## dimerized Si(100) (2×1) with a single H chemisorbed on every dimer atom, one impact of a neutral 50 eV Ar atom, impact at θ_i = 75°, aimed 1.61 Å off H lying 1.4 Å above the top and 0.75 Å off H lying 1.4 Å above the top, slab held at 0 K, depths counted downward from the highest host atom, negative above it
r2SCAN molecular dynamics results
remark: one trajectory, not a mean
shortest projectile–atom distance in the 175.3 fs snapshot: 3.41 angstrom

## fluorinated monoclinic HfO2(-111), with 18.3 F per nm², after adding 6.1 HF per nm², one impact of a neutral 50 eV Ar atom, normally incident, aimed 1.12 Å from H at depth 2.2 Å and 0.58 Å from O at depth 2.9 Å, substrate temperature 0 K, depths relative to the highest substrate atom, negative above it
r2SCAN molecular dynamics results
remark: one trajectory, not a mean
shortest projectile–atom distance in the 0.8 fs snapshot: 3.26 angstrom
shortest projectile–atom distance in the 5 fs snapshot: 2.92 angstrom
shortest projectile–atom distance in the 9.2 fs snapshot: 2.71 angstrom
shortest projectile–atom distance in the 13.4 fs snapshot: 2.64 angstrom
shortest projectile–atom distance in the 17.6 fs snapshot: 2.74 angstrom
shortest projectile–atom distance in the 21.8 fs snapshot: 2.60 angstrom

## rearranged form of bare β-Si3N4(0001), one impact of a neutral 25 eV Ar atom, incident along the normal, aimed at a point 0.1 Å from the highest Si atom, on a line that passes 0.10 Å from Si 0.6 Å below the top and 1.66 Å from N at the top, slab at 0 K, depths below the host's highest atom, negative above it
r2SCAN molecular dynamics results
remark: one trajectory, not a mean
shortest projectile–atom distance in the 1.2 fs snapshot: 3.58 angstrom
shortest projectile–atom distance in the 7.1 fs snapshot: 3.02 angstrom
shortest projectile–atom distance in the 13 fs snapshot: 2.49 angstrom
shortest projectile–atom distance in the 19.2 fs snapshot: 1.85 angstrom
shortest projectile–atom distance in the 25.2 fs snapshot: 1.49 angstrom
shortest projectile–atom distance in the 31.8 fs snapshot: 1.82 angstrom

## amorphous SiO₂ with fluorine, reconstructed, one impact of a neutral 50 eV Ar atom, incident at 30° from the normal, on a line that passes 1.22 Å from F at the top and 0.88 Å from O 3.1 Å below the top, slab at 0 K, depths below the host's highest atom, negative above it
r2SCAN molecular dynamics results
remark: one trajectory, not a mean; a learned potential made the glass
shortest projectile–atom distance in the 0.8 fs snapshot: 3.23 angstrom
shortest projectile–atom distance in the 5 fs snapshot: 2.64 angstrom
shortest projectile–atom distance in the 9.2 fs snapshot: 2.09 angstrom
shortest projectile–atom distance in the 13.5 fs snapshot: 1.68 angstrom
shortest projectile–atom distance in the 18.2 fs snapshot: 1.64 angstrom
shortest projectile–atom distance in the 23 fs snapshot: 1.97 angstrom

## bare TiN(100), one impact of a neutral 5 eV F atom, incident along the normal, on a line that passes 1.08 Å from N at the top and 1.12 Å from Ti 0.2 Å below the top, slab at 0 K, depths below the host's highest atom, negative above it
r2SCAN molecular dynamics results
remark: one trajectory, not a mean
shortest projectile–atom distance in the 1 fs snapshot: 2.92 angstrom
shortest projectile–atom distance in the 7.9 fs snapshot: 2.37 angstrom
shortest projectile–atom distance in the 14.7 fs snapshot: 1.91 angstrom
shortest projectile–atom distance in the 23.2 fs snapshot: 1.43 angstrom
shortest projectile–atom distance in the 26.2 fs snapshot: 1.51 angstrom
shortest projectile–atom distance in the 39 fs snapshot: 1.99 angstrom